Computed values

Q: What does HSE give for Hf₂RuZn (P4/mmm)?
A: The volume per atom is 17.5 A^3/atom.

Q: What does MACE-MPA-0 (machine-learned potential) give for Sr₂MoH₂ (Fmmm)?
A: The volume per atom is 22.8 A^3/atom.

Q: What does GGA-PBEsol give for NbNi₄ (I4/m)?
A: The volume per atom is 11.6 A^3/atom.

Task: estimate the AM05 result for Y₂CoNiSe₆ (R3̄).
Answer: volume per atom 19.0 A^3/atom